First-principles data

MS0 predicts that neutral Al on the Fe site (AlFe) (site 1 of 2) in UFe8Al4 [C2/m] (26-atom cell, from the pure elements) (remark: doubtful: it includes the strain energy of another functional's geometry) has a defect formation enthalpy ΔHf of 0.0 eV.

HSE06 gives Al3BP3As [Pmm2] a calculated bandgap of 1.3 eV.